Calculations on K₂MgZrSe₃S (space group C2/m) (ordering with C2/m symmetry, 50% of pairs unlike) with GGA-PBEsol yield an electron effective mass m* of 0.44 m_e.

Calculations on MgBi2Te4 (space group R-3m) with optB88-vdW yield an electron effective mass m* of 0.12 m_e.

With TASK, we obtain for CrFCl₂ (space group Immm) (remark: doubtful) an electron effective mass m* of 1.12 m_e.

Calculations on C₁₀H₁₄N₄O₃ (space group P1̄) (under 2 GPa pressure) with DFT-LDA yield an electron effective mass m* of 1.36 m_e.